First-principles data

At the r2SCAN level, La1 Li2 O7 Ta2 (space group No. 139) shows a magnetization M of 0.0 μB per atom.

At the r2SCAN level, the (001) surface of Ca2NdRuO6 (space group Pc) (remark: may be polar) shows a γ$_{surf}$ of 1.3 J/m².

According to vdW-DF-cx, Ge2 Te3 (space group No. 166) has a calculated bandgap of 0.0 eV.

At the r2SCAN+rVV10 level, O6 Ta2 V1 (space group No. 136) shows a magnetization M of 0.0 μB per atom.

According to r2SCAN, Mn5Co6Ga (space group Cmmm) has a magnetization M of 1.7 μB per atom.

At the r2SCAN level, Al1 Co6 Fe5 (space group No. 71) shows a ρ$_{calc}$ of 7.97 g/cm³, a decomposition energy (negative if stable) of 1 meV/atom, a cohesive energy of the solid of 4.89 eV atom⁻¹ and a N(E$_F$) of 0.19 per eV per atom.

At the r2SCAN level, B4 Co4 Na1 (space group No. 86) shows a ρ$_{calc}$ of 5.72 g/cm³, a decomposition energy (negative if stable) of 78 meV/atom, a cohesive energy of the solid of 5.15 eV atom⁻¹ and a N(E$_F$) of 0.33 per eV per atom.

At the r2SCAN+U level, O12 Sb4 V1 (space group No. 1) shows an average volume per atom of 12 Å³ per atom.

According to r2SCAN, Ni1 Sn2 (space group No. 225) has a magnetization M of 0.0 μB per atom.

According to diffusion Monte Carlo on cohesion (with LDA's fixed nodes), jadeite (NaAlSi2O6) (space group C2/c) has a DMC atomization energy per atom of 6.17 eV atom⁻¹.

According to r2SCAN+rVV10, RaCd2P2 (space group P-3m1) has an average volume per atom of 26 Å³ per atom.

According to r2SCAN, Ge1 Li1 Sc1 (space group No. 129) has an average volume per atom of 18 Å³ per atom.